{"compound": "monoclinic Hf5TaC4", "space_group": "C2/m, no. 12", "method": "r2SCAN", "net spin moment [μB per atom]": 0.00}
{"compound": "Li2TiF6", "space_group": "P42/mnm", "method": "r2SCAN0", "net spin moment [μB per atom]": 0.00}
{"compound": "tetragonal PbLa2S4", "space_group": "I-42d, no. 122", "method": "r2SCAN", "net spin moment [μB per atom]": 0.00}
{"compound": "imiterite (Ag2HgS2)", "space_group": "P21/c, no. 14", "method": "r2SCAN+rVV10", "net spin moment [μB per atom]": 0.00}
{"compound": "rhombohedral ScSbTe3", "space_group": "R3m, no. 160", "method": "HSE06+D3", "net spin moment [μB per atom]": 0.00}
{"compound": "trigonal InS", "space_group": "P3m1, no. 156", "method": "vdW-DF-cx", "net spin moment [μB per atom]": 0.00}
{"compound": "monoclinic Ir3Sn5", "space_group": "P21/c, no. 14", "method": "r2SCAN", "net spin moment [μB per atom]": 0.00}
{"compound": "hexagonal La6FeTl2", "space_group": "P-62m, no. 189", "method": "r2SCAN+rVV10", "net spin moment [μB per atom]": 0.00}
{"compound": "tetragonal TaV2C", "space_group": "P4/nmm, no. 129", "method": "PBEsol", "net spin moment [μB per atom]": 0.00}
{"compound": "trigonal CdGaPS", "space_group": "P3m1, no. 156", "method": "r2SCAN", "net spin moment [μB per atom]": 0.00}
{"compound": "rhombohedral NaCu4Sb2", "space_group": "R-3m, no. 166", "method": "rev-vdW-DF2", "net spin moment [μB per atom]": 0.00}
{"compound": "triclinic La11V4O26", "space_group": "P-1, no. 2", "method": "r2SCAN", "remark": "the magnetic order is undecided", "net spin moment [μB per atom]": 0.02}
{"compound": "trigonal Ca2Sb2Te5", "space_group": "P-3m1, no. 164", "method": "r2SCAN+rVV10", "net spin moment [μB per atom]": 0.00}
{"compound": "chalcopyrite ZnSiN2", "method": "r2SCAN", "net spin moment [μB per atom]": 0.00}
{"compound": "orthorhombic BeHCl", "space_group": "Cmc21, no. 36", "method": "rev-vdW-DF2", "net spin moment [μB per atom]": 0.00}
{"compound": "BaO3", "space_group": "Aea2", "method": "r2SCAN+rVV10", "net spin moment [μB per atom]": 0.00}
{"compound": "AgCu2(O2)(SO4)2", "space_group": "P-1", "method": "r2SCAN+U", "remark": "the magnetic order is undecided", "net spin moment [μB per atom]": 0.20}
{"compound": "tetragonal Nb3Cu2", "space_group": "I4/mmm, no. 139", "method": "r2SCAN", "net spin moment [μB per atom]": 0.00}
{"compound": "monoclinic Mg2NiGe", "space_group": "P21/m, no. 11", "method": "r2SCAN", "net spin moment [μB per atom]": 0.00}
{"compound": "orthorhombic Sr3AlAs3", "space_group": "Cmce, no. 64", "method": "r2SCAN", "net spin moment [μB per atom]": 0.00}
{"compound": "tetragonal KLa5Te8", "space_group": "I-4, no. 82", "method": "HSE06", "net spin moment [μB per atom]": 0.00}
{"compound": "tetragonal Zr3P", "space_group": "P42/n, no. 86", "method": "r2SCAN", "net spin moment [μB per atom]": 0.00}
{"compound": "Cu3In2AlSe6", "space_group": "C2", "method": "HSE06", "net spin moment [μB per atom]": 0.00}
{"compound": "cubic Ca3Rh4Ga4", "space_group": "I-43m, no. 217", "method": "r2SCAN", "net spin moment [μB per atom]": 0.00}